DFT results

r2SCAN predicts that a Zn atom (bonded to 4 O; 2.45 Å from the defect) at an O vacancy holding one H (charge +1; as H on metal; the missing O was bonded to 1 In, 1 Ga and 2 Zn; nearest metals Ga at 1.9 Å, In at 2.2 Å, Zn at 2.3 Å, Zn at 2.5 Å and Zn at 3.6 Å) in a-InGaZnO₄ (cooling rate 270 K/ps) (remark: such values missed their lab check; a learned potential made the glass; includes a lasting rearrangement of the glass; the sign means little, as η is near 1) has a zinc-67 quadrupolar coupling C_Q of 21.1 MHz and an EFG asymmetry parameter η of 0.94.